Computed values

1. CuAlTe2(001) [I-42d]/CdSnAs2(100) [I-42d], lattice match 2: r2SCAN+rVV10 with dielectric-dependent hybrid r2SCAN band edges (remark: not checked against measurements) hole barrier from CuAlTe2 into CdSnAs2 0.19 eV, electron barrier from CdSnAs2 into CuAlTe2 2.24 eV
2. Pbcn CaB2O4(101) on Amm2 La4O4Se3(100): r2SCAN+rVV10 with HSE06 band edges hole barrier from CaB2O4 into La4O4Se3 -2.37 eV, electron barrier from La4O4Se3 into CaB2O4 2.62 eV
3. I-4 ZnIn2Se4(100) on I-42d CdGeAs2(100): r2SCAN+rVV10 with HSE06 band edges hole barrier from ZnIn2Se4 into CdGeAs2 -0.86 eV, electron barrier from CdGeAs2 into ZnIn2Se4 0.50 eV
4. K2PdCl4(001) [P4/mmm]/K2PtCl6(100) [Fm-3m]: r2SCAN+rVV10 with HSE06 band edges hole barrier from K2PdCl4 into K2PtCl6 0.88 eV, electron barrier from K2PtCl6 into K2PdCl4 1.01 eV
5. P63/mmc Zr2N2S(0001) on Cmm2 V2MoO8(010): r2SCAN+rVV10 with HSE06 band edges hole barrier from Zr2N2S into V2MoO8 1.64 eV, electron barrier from V2MoO8 into Zr2N2S 1.13 eV
6. SrMoO4(001) [I41/a]/Cu2ZnGeSe4(001) [I-42m]: r2SCAN+rVV10 with HSE06 band edges hole barrier from SrMoO4 into Cu2ZnGeSe4 -3.62 eV, electron barrier from Cu2ZnGeSe4 into SrMoO4 0.77 eV
7. InAs(110) [F-43m]/InGaAs2(100) [P-4m2] [zincblende (110)]: DFT-HSE06 (remark: not checked against measurements) hole barrier from InAs into InGaAs2 -0.04 eV, electron barrier from InGaAs2 into InAs -0.34 eV
8. SrMg2N2(0001) [P-3m1]/Ge2Sb2Te5(0001) [P-3m1]: r2SCAN+rVV10 with HSE06 band edges hole barrier from SrMg2N2 into Ge2Sb2Te5 -0.21 eV, electron barrier from Ge2Sb2Te5 into SrMg2N2 2.40 eV
9. P212121 KAs(001) on P42/mnm MgSb2O6(100): r2SCAN+rVV10 with HSE06 band edges hole barrier from KAs into MgSb2O6 3.30 eV, electron barrier from MgSb2O6 into KAs 1.38 eV
10. Pnma GdScO3(110) on Pcca BiGaO3(010): r2SCAN+rVV10 with HSE06 band edges (remark: 4f levels left out) hole barrier from GdScO3 into BiGaO3 -0.71 eV, electron barrier from BiGaO3 into GdScO3 2.63 eV
11. InGaAs2(100) [P-4m2] [zincblende (110)]/CuInSe2(110) [I-42d]: DFT-HSE06 (remark: not checked against measurements) hole barrier from InGaAs2 into CuInSe2 0.26 eV, electron barrier from CuInSe2 into InGaAs2 0.11 eV
12. TiNiSn(110) [F-43m]/AlInAs2(100) [P-4m2] [zincblende (110)]: r2SCAN+rVV10 with HSE06 band edges hole barrier from TiNiSn into AlInAs2 0.67 eV, electron barrier from AlInAs2 into TiNiSn -0.14 eV
13. BaSiO3(001) [P212121]/AlInP2(001) [P-4m2] [zincblende (100)]: r2SCAN+rVV10 with HSE06 band edges hole barrier from BaSiO3 into AlInP2 -3.02 eV, electron barrier from AlInP2 into BaSiO3 1.26 eV
14. CuGaTe2(103) [I-42d]/AgInSe2(103) [I-42d], lattice match 2: r2SCAN+rVV10 (remark: not checked against measurements) hole barrier from CuGaTe2 into AgInSe2 0.77 eV, electron barrier from AgInSe2 into CuGaTe2 1.04 eV
15. I-42d AgGaS2(101) on I-42d MgSiAs2(101), fit 2: DFT-HSE06 (remark: this method missed its lab check) hole barrier from AgGaS2 into MgSiAs2 -0.30 eV, electron barrier from MgSiAs2 into AgGaS2 0.23 eV
16. CdSe(100) [F-43m]/BaTiO3(100) [P4mm]: r2SCAN+rVV10 with HSE06 band edges hole barrier from CdSe into BaTiO3 2.23 eV, electron barrier from BaTiO3 into CdSe 0.34 eV
17. ZnSiAs2(110) [I-42d]/La2O3(110) [Ia-3]: r2SCAN+rVV10 with HSE06 band edges hole barrier from ZnSiAs2 into La2O3 2.83 eV, electron barrier from La2O3 into ZnSiAs2 -0.39 eV
18. ZnS(100) [F-43m]/Ta3N5(110) [Cmcm]: r2SCAN+rVV10 with HSE06 band edges hole barrier from ZnS into Ta3N5 0.56 eV, electron barrier from Ta3N5 into ZnS 1.73 eV
19. AgInS2(110) [I-42d]/InSb(110) [F-43m]: r2SCAN+rVV10 with HSE06 band edges hole barrier from AgInS2 into InSb -1.23 eV, electron barrier from InSb into AgInS2 0.13 eV
20. Ca3AsN(110) [Pnma]/PdSe(100) [P42/mbc]: r2SCAN+rVV10 with HSE06 band edges hole barrier from Ca3AsN into PdSe 0.48 eV, electron barrier from PdSe into Ca3AsN 1.20 eV
21. SiB3(100) [Imma]/FeGa3(001) [P42/mnm]: r2SCAN+rVV10 with HSE06 band edges hole barrier from SiB3 into FeGa3 -0.75 eV, electron barrier from FeGa3 into SiB3 0.52 eV
22. BiPO4(0001) [P3121]/La2O2Se(0001) [P-3m1]: r2SCAN+rVV10 with HSE06 band edges hole barrier from BiPO4 into La2O2Se -3.09 eV
23. Ca2V2O7(001) [P-1]/MoS2(0001) [R3m]: r2SCAN+rVV10 with HSE06 band edges hole barrier from Ca2V2O7 into MoS2 -1.98 eV, electron barrier from MoS2 into Ca2V2O7 1.12 eV
24. Ba2ZrO4(001) [I4/mmm]/AlP(110) [F-43m]: r2SCAN+rVV10 with HSE06 band edges hole barrier from Ba2ZrO4 into AlP -0.46 eV, electron barrier from AlP into Ba2ZrO4 1.88 eV